Simulation summary

Q: What does SevenNet-0 (machine-learned potential) give for TaNS (P21/c)?
A: The minimum optical phonon frequency ω_min at the Γ point (imaginary modes negative) is 70.23 cm⁻¹.

Q: What does GGA-PBEsol give for NbPt₃ (#221)?
A: The minimum optical phonon frequency ω_min at the Γ point (imaginary modes negative) is 107.3 cm⁻¹.

Q: What does GGA-PBEsol give for ordered Mg₀.₅Zn₀.₅O (#166) ([0001] axis strained uniaxially by -2%)?
A: The minimum optical phonon frequency ω_min at the Γ point (imaginary modes negative) is 174.1 cm⁻¹ and the one-third of the trace of the high-frequency dielectric tensor is 4.014.

Task: estimate the PET-OMat-S (machine-learned potential) result for AuCu3-type ScIn₃ (#221) ([111] axis strained uniaxially by -1.2%).
Answer: minimum optical phonon frequency ω_min at the Γ point (imaginary modes negative) 84.14 cm⁻¹

Experiment gives unstrained KBe2BO3F2 (R32) a refractive index of 1.41 (at 400 nm, along c) and a size of the birefringence of 0.0848 (single crystal, at 546 nm).
Task: estimate the GGA-PBE result for KBBF (KBe2BO3F2) (R32) (-0.75% biaxial strain in the (0001) plane).
Answer: minimum optical phonon frequency ω_min at the Γ point (imaginary modes negative) 76.34 cm⁻¹, one-third of the trace of the high-frequency dielectric tensor 2.156, zero-frequency electronic refractive index (directional average) 1.468 and ne − no -0.089

Q: What does GGA-PBEsol give for ordered Mg₀.₂₅Zn₀.₇₅O (#156)?
A: The minimum optical phonon frequency ω_min at the Γ point (imaginary modes negative) is 77.53 cm⁻¹.

Task: estimate the PET-MAD-S 1.6 (machine-learned potential) result for HfTaW₂Si₄ (#47).
Answer: minimum optical phonon frequency ω_min at the Γ point (imaginary modes negative) -127.5 cm⁻¹

Task: estimate the GFN1-xTB (tight binding) result for CuAu-type In₀.₅Ga₀.₅P ([110] axis strained uniaxially by +0.75%).
Answer: minimum optical phonon frequency ω_min at the Γ point (imaginary modes negative) 69.47 cm⁻¹

Task: estimate the MACE-MPA-0 (machine-learned potential) result for Pt₆CuAl (#123).
Answer: minimum optical phonon frequency ω_min at the Γ point (imaginary modes negative) 70.65 cm⁻¹

Task: estimate the GGA-PBE result for cubic diamond (carbon) (uniaxial strain ∥ [001]: -3%, transverse dimensions constant).
Answer: minimum optical phonon frequency ω_min at the Γ point (imaginary modes negative) 1326 cm⁻¹

As measured, RbO3Cl (R3m) has a refractive index of 1.484 (at 589 nm, along c).
Task: estimate the GGA-PBEsol result for RbO₃Cl (#11).
Answer: minimum optical phonon frequency ω_min at the Γ point (imaginary modes negative) 39.69 cm⁻¹, one-third of the trace of the high-frequency dielectric tensor 2.284 and zero-frequency electronic refractive index (directional average) 1.511

Task: estimate the GGA-PBE result for hcp iridium (-2% (0001) biaxial strain).
Answer: minimum optical phonon frequency ω_min at the Γ point (imaginary modes negative) 116.4 cm⁻¹